DFT results

According to DFT-r2SCAN, the (100) surface of BaNb5O8 in P4/m has a ΔE_F* (r2SCAN) of -2.231 eV.